Within PET-OMAD-S (machine-learned potential), low quartz (O2Si) (biaxially strained by -1% in the (0001) plane) is found to have a strain energy of 0.666 meV atom⁻¹ and a half-trace of the in-plane stress tensor (compression negative) of -0.826 GPa.

Hf2Nb2CrN5 [I4/mmm] (-2.4% biaxial strain in the (001) plane) was studied in PET-OMat-S (machine-learned potential), where its strain energy equals 21.76 meV atom⁻¹ and its half-trace of the in-plane stress tensor (compression negative) equals -14.12 GPa.

CoAuIn2 [Cmmm] (+1% biaxial strain in the (100) plane) was studied in DFT (PBE), where its strain energy equals 1.395 meV atom⁻¹ and its half-trace of the in-plane stress tensor (compression negative) equals 1.173 GPa.

Within PET-OMAD-S (machine-learned potential), Ag3As [P63cm] (+4.5% biaxial strain in the (0001) plane) is found to have a strain energy of 26.50 meV atom⁻¹ and a half-trace of the in-plane stress tensor (compression negative) of 5.003 GPa.

NTi (biaxially strained by +1% in the (110) plane) was studied in PET-MAD-S 1.6 (machine-learned potential), where its strain energy equals 2.933 meV atom⁻¹ and its half-trace of the in-plane stress tensor (compression negative) equals 4.828 GPa.

Within MACE-MPA-0+D3(BJ) (machine-learned potential), Al3GaIn2N6 [P31m] (under uniaxial strain of +2.4% in the [0001] direction) is found to have a strain energy of 6.969 meV atom⁻¹ and a uniaxial tensile stress (negative in compression) of 7.630 GPa.

Within PET-MAD-S 1.6 (machine-learned potential), Ge2Si4W3 [Fmm2] (biaxially strained by -1.6% in the (010) plane) is found to have a strain energy of 12.12 meV atom⁻¹ and a half-trace of the in-plane stress tensor (compression negative) of -8.982 GPa.

Within DFT (PBE), GaInO4Zn [R3m] (biaxially strained by -1% in the (0001) plane) is found to have a strain energy of 2.109 meV atom⁻¹ and a half-trace of the in-plane stress tensor (compression negative) of -2.625 GPa.